First-principles data

compound  system  theory  remark  result
V_Ga near the HfO2/GaAs(110) interface  5.0 Å into GaAs from interface 2, lower (110) face of GaAs against HfO2, site bonded to 4 As  DFT-HSE06  one site in one model; a metastable level; the defect moves or rebonds away from this site; this method missed its lab check  (+3/+2) charge transition level above the VBM of GaAs 0.22 eV; thermodynamic transition level (+3/+2), energy below the conduction band edge of GaAs 1.03 eV; +3/+2 trap level above the valence band edge of amorphous HfO2 3.38 eV; thermodynamic transition level (+3/+2), energy below the conduction band minimum of amorphous HfO2 2.17 eV; (+1/0) charge transition level above the VBM of GaAs 0.82 eV; thermodynamic transition level (+1/0), energy below the conduction band edge of GaAs 0.43 eV
V_O near the Al2O3/GaAs(001) interface (Ga-terminated GaAs)  0.1 Å into the amorphous Al2O3 from interface 1, the upper cation-terminated (001) face of GaAs against Al2O3  TASK  one site in one model; a metastable level in HSE06; includes a wider rearrangement of the stack; the same calculation in HSE06 missed its lab check  (+1/0) charge transition level above the VBM of GaAs 0.93 eV